Calculated properties

RuIrCo (P3m1), +2% uniaxial strain along [11-20] / DFT-PBEsol / volume: 12.9 Å³/atom
GeBiSbTe4, ultrathin sheet / WC (remark: doubtful) / ionization potential: 4.67 eV
ReMoSe4 (P-6m2, No. 187) / PBE+D3(BJ) / volume: 19.3 Å³/atom
Al4P2AsSb (R3m, No. 160) / DFT-PBE / density: 3.215 g/cm³ / mean distance to the nearest neighbour: 2.439 Å / lattice constant a: 4.055 Å / lattice constant c: 39.89 Å / mean distance from the Al site to its 4 nearest neighbours: 2.490 Å
cubic cesium tin tribromide / HSE06@PBE / computed band gap: 1.24 eV
Ta3C2 (P63/mmc, No. 194) / DFT-PBEsol / density of states within about 0.2 eV of the Fermi level: 0.576 states/eV per atom
Ga3SbN4 (P3m1, No. 156) / DFT-PBEsol / density of states at the Fermi level: 0.343 states/eV per atom
AlIn5N6 (P-4m2, No. 115) / DFT-r2SCAN / lattice constant a: 3.453 Å / lattice constant c: 14.74 Å / density: 6.473 g/cm³ / mean distance to the nearest neighbour: 2.104 Å / shortest distance from N to its first shell of neighbours: 1.950 Å / longest distance from N to its first shell of neighbours: 2.163 Å